First-principles data

Within r2SCAN+rVV10, SrEuTe2 [R-3m] is found to have an EF-referenced center of mass of the occupied Te 5p partial DOS of -3.12 eV.

Within r2SCAN+rVV10, Sc3In3ZrSe8 [R-3m] is found to have an EF-referenced center of mass of the occupied Se 4p partial DOS of -3.67 eV.

Within r2SCAN+rVV10, InBi5 [Cmmm] is found to have an EF-referenced center of mass of the occupied Bi 6p partial DOS of -2.77 eV.

Within r2SCAN+U+rVV10, TlV2Cl6 [C2/m] is found to have an EF-referenced center of mass of the occupied Cl 3p partial DOS of -3.75 eV.

Within r2SCAN+rVV10, Ca2InSbAs [P2_1/m] is found to have an EF-referenced center of mass of the occupied Sb 5p partial DOS of -2.59 eV, a number of electrons in occupied 4s states per As atom of 1.7, an EF-referenced center of mass of the occupied As 4s partial DOS of -11.04 eV, a number of electrons in occupied 4p states per As atom of 4.6 and an EF-referenced center of mass of the occupied As 4p partial DOS of -2.75 eV.

UGeTe [I4/mmm] was studied in DFT-r2SCAN, where its EF-referenced center of mass of the occupied Ge 4p partial DOS equals -2.11 eV, its number of electrons in occupied 5s states per Te atom equals 1.6, its EF-referenced center of mass of the occupied Te 5s partial DOS equals -11.19 eV, its number of electrons in occupied 5p states per Te atom equals 4.1 and its EF-referenced center of mass of the occupied Te 5p partial DOS equals -2.88 eV.

Within DFT-r2SCAN, La2MoC2 [Pnma] is found to have an EF-referenced center of mass of the occupied C 2p partial DOS of -2.48 eV.

Within DFT-r2SCAN, RbNbNiS3 [P2_1/m] is found to have an EF-referenced center of mass of the occupied S 3p partial DOS of -4.19 eV.

Within DFT-r2SCAN, BiCu6Se6 [Pnma] is found to have an EF-referenced center of mass of the occupied Se 4p partial DOS of -3.74 eV.

Within DFT-r2SCAN, BaYPd2As2 [P-3m1] is found to have an EF-referenced center of mass of the occupied As 4s partial DOS of -10.87 eV, a number of electrons in occupied 4p states per As atom of 4.1 and an EF-referenced center of mass of the occupied As 4p partial DOS of -2.72 eV.

Within DFT-r2SCAN, YbCo3P2 [Pmmn] is found to have an EF-referenced center of mass of the occupied P 3p partial DOS of -5.09 eV.

Cr2GeTe6 [P-31m] was studied in r2SCAN+rVV10, where its EF-referenced center of mass of the occupied Te 5s partial DOS equals -11.11 eV, its number of electrons in occupied 5p states per Te atom equals 4.2 and its EF-referenced center of mass of the occupied Te 5p partial DOS equals -2.72 eV.

Within r2SCAN+rVV10, Ba4GaAs4 [P4_2/nmc] is found to have an EF-referenced center of mass of the occupied As 4s partial DOS of -9.36 eV, a number of electrons in occupied 4p states per As atom of 4.5 and an EF-referenced center of mass of the occupied As 4p partial DOS of -1.10 eV.

Within r2SCAN+rVV10, NbVCTe2 [P3m1] is found to have an EF-referenced center of mass of the occupied Te 5s partial DOS of -11.54 eV, a number of electrons in occupied 5p states per Te atom of 4.1 and an EF-referenced center of mass of the occupied Te 5p partial DOS of -3.38 eV.

LiPaTiSe4 [Imma] was studied in r2SCAN+rVV10, where its EF-referenced center of mass of the occupied Se 4p partial DOS equals -3.41 eV.

Within DFT-r2SCAN, YScGeSe [R3m] is found to have an EF-referenced center of mass of the occupied Ge 4p partial DOS of -1.50 eV, a number of electrons in occupied 4p states per Se atom of 4.7 and an EF-referenced center of mass of the occupied Se 4p partial DOS of -4.08 eV.

Within r2SCAN+rVV10, Sr2SnSb4 [P-4m2] is found to have an EF-referenced center of mass of the occupied Sb 5p partial DOS of -2.30 eV.

Within DFT-r2SCAN, Mn3PaSe6 [R3] is found to have an EF-referenced center of mass of the occupied Se 4p partial DOS of -2.79 eV.

Within r2SCAN+rVV10, Y5SiTe4 [I4/m] is found to have an EF-referenced center of mass of the occupied Te 5p partial DOS of -4.39 eV.

La10Ge3Se7 [C2/m] was studied in r2SCAN+rVV10, where its EF-referenced center of mass of the occupied Ge 4p partial DOS equals -1.53 eV, its number of electrons in occupied 4p states per Se atom equals 4.5 and its EF-referenced center of mass of the occupied Se 4p partial DOS equals -4.17 eV.

Within DFT-r2SCAN, Eu3Cu2Zn2P4 [P-3m1] is found to have an EF-referenced center of mass of the occupied Zn 3d partial DOS of -8.11 eV, a number of electrons in occupied 3p states per P atom of 4.2 and an EF-referenced center of mass of the occupied P 3p partial DOS of -3.53 eV.

Within r2SCAN+rVV10, La8SiAs3Te4 [R-3m] is found to have an EF-referenced center of mass of the occupied Te 5p partial DOS of -3.59 eV.

SrPb2As2 [R-3m] was studied in r2SCAN+rVV10, where its EF-referenced center of mass of the occupied As 4p partial DOS equals -2.66 eV.

Within r2SCAN+rVV10, YZnTe2 [Amm2] is found to have an EF-referenced center of mass of the occupied Te 5p partial DOS of -3.25 eV.

Within r2SCAN+U+rVV10, InVI4 [C2/m] is found to have an EF-referenced center of mass of the occupied I 5p partial DOS of -3.40 eV.

Within DFT-r2SCAN, La2Co12As7 [P-6] is found to have an EF-referenced center of mass of the occupied As 4s partial DOS of -12.20 eV, a number of electrons in occupied 4p states per As atom of 3.8 and an EF-referenced center of mass of the occupied As 4p partial DOS of -4.69 eV.

Within DFT-r2SCAN, ThSiS [I4/mmm] is found to have an EF-referenced center of mass of the occupied S 3p partial DOS of -4.11 eV.

Within DFT-r2SCAN, Ba2MnZrS6 [P21/c] is found to have an EF-referenced center of mass of the occupied S 3p partial DOS of -2.16 eV.

Within r2SCAN+rVV10, Co2RhTa4Se12 [C2/m] is found to have an EF-referenced center of mass of the occupied Se 4p partial DOS of -3.32 eV.

AgTe2S4 [C2/m] was studied in r2SCAN+rVV10, where its EF-referenced center of mass of the occupied S 3p partial DOS equals -3.21 eV.

La2ZnSb4 [P-4m2] was studied in r2SCAN+rVV10, where its EF-referenced center of mass of the occupied Sb 5s partial DOS equals -9.05 eV, its number of electrons in occupied 5p states per Sb atom equals 3.6 and its EF-referenced center of mass of the occupied Sb 5p partial DOS equals -2.30 eV.

Within DFT-r2SCAN, La2CoNi3P4 [P-4m2] is found to have an EF-referenced center of mass of the occupied Ni 3d partial DOS of -2.48 eV, a number of electrons in occupied 3p states per P atom of 3.7 and an EF-referenced center of mass of the occupied P 3p partial DOS of -4.30 eV.